Computed values

CaCu4Sn2 in I4/mcm, tetragonal / r2SCAN meta-GGA (remark: −0.18 eV on another face) / adsorption energy of H by r2SCAN: -0.388 eV
CoLaNi4(110) slab in Cmmm, orthorhombic / r2SCAN meta-GGA / adsorption energy of H by r2SCAN: -1.036 eV
As2BaFe2(001) slab in I4/mmm, tetragonal / r2SCAN meta-GGA / adsorption energy of H by r2SCAN: 0.34 eV / adsorption energy of N by r2SCAN: 1.33 eV / adsorption energy of H less that of N by r2SCAN: -1.00 eV
Ge3La2MgRh4(112) slab in P-4m2, tetragonal / r2SCAN meta-GGA / adsorption energy of H by r2SCAN: -0.84 eV / adsorption energy of S by r2SCAN: -2.216 eV / adsorption energy of H less that of S by r2SCAN: 1.37 eV
Al4Fe3Mn(110) slab in I4/mmm, tetragonal, slab: large / r2SCAN meta-GGA / adsorption energy of H by r2SCAN: -0.482 eV / adsorption energy of CO by r2SCAN: -2.13 eV / adsorption energy of H less that of CO by r2SCAN: 1.65 eV
Cu6LaSi2(112) slab in P4/mmm, tetragonal / r2SCAN meta-GGA / adsorption energy of H by r2SCAN: -0.436 eV / adsorption energy of CO by r2SCAN: -1.28 eV / adsorption energy of H less that of CO by r2SCAN: 0.85 eV
Pt4Cu3Sn in I4/mmm, (114) surface / r2SCAN meta-GGA / adsorption energy of H by r2SCAN: -0.62 eV
TiAl2 in Cmmm, (131) surface / r2SCAN meta-GGA / adsorption energy of H by r2SCAN: -0.85 eV
V6Ni16Si7 in Fm-3m, (111) surface, slab: large / r2SCAN meta-GGA / adsorption energy of H by r2SCAN: -1.07 eV / adsorption energy of OH by r2SCAN: -2.04 eV / adsorption energy of H less that of OH by r2SCAN: 0.96 eV
Ta3Cu2 in I4/mmm, (001) surface, slab: large / r2SCAN meta-GGA / adsorption energy of H by r2SCAN: -0.70 eV
ζ-Cu10Sb3(11-20) slab / r2SCAN meta-GGA / adsorption energy of H by r2SCAN: -0.425 eV
A15 SbTa3 / r2SCAN meta-GGA / adsorption energy of H by r2SCAN: -1.00 eV
N4YZr3 in C2/m, monoclinic, slab: large / r2SCAN meta-GGA / adsorption energy of H by r2SCAN: -0.50 eV / adsorption energy of N by r2SCAN: 0.18 eV / adsorption energy of H less that of N by r2SCAN: -0.68 eV
tistarite (O3Ti2), (01-12)-oriented surface / r2SCAN meta-GGA / adsorption energy of H by r2SCAN: -0.13 eV
Ba3Ag4Sn4 in Immm, slab: large / r2SCAN meta-GGA / adsorption energy of H by r2SCAN: -0.28 eV
LiN3V2(001) slab in Cmcm, orthorhombic / r2SCAN meta-GGA / adsorption energy of H by r2SCAN: 0.08 eV / adsorption energy of S by r2SCAN: 0.22 eV / adsorption energy of H less that of S by r2SCAN: -0.14 eV
GaN3Zr4(10-10) slab in P63/mmc, hexagonal / r2SCAN meta-GGA / adsorption energy of H by r2SCAN: -0.71 eV / adsorption energy of N by r2SCAN: -1.98 eV / adsorption energy of H less that of N by r2SCAN: 1.27 eV
BiGa2Sb in I-42d, tetragonal / r2SCAN meta-GGA / adsorption energy of H by r2SCAN: 0.58 eV / adsorption energy of S by r2SCAN: -0.37 eV / adsorption energy of H less that of S by r2SCAN: 0.95 eV
lacunar spinel AlMo4S8(110) slab in F-43m, cubic, slab: large / r2SCAN meta-GGA / adsorption energy of H by r2SCAN: -0.23 eV
GePd8(301) slab in I4/mmm, tetragonal / r2SCAN meta-GGA / adsorption energy of H by r2SCAN: -0.64 eV / adsorption energy of CO by r2SCAN: -2.048 eV / adsorption energy of H less that of CO by r2SCAN: 1.41 eV
HfOZr2 in Pnna, orthorhombic / r2SCAN meta-GGA / adsorption energy of H by r2SCAN: -1.33 eV
InTa4(100) slab in C2/m, monoclinic / r2SCAN meta-GGA / adsorption energy of H by r2SCAN: -1.221 eV
Ag2CsIn(100) slab in Pmmn, orthorhombic, slab: large / r2SCAN meta-GGA / adsorption energy of H by r2SCAN: -0.211 eV
B6C3Nb7(010) slab in Cmmm, orthorhombic / r2SCAN meta-GGA / adsorption energy of H by r2SCAN: -0.28 eV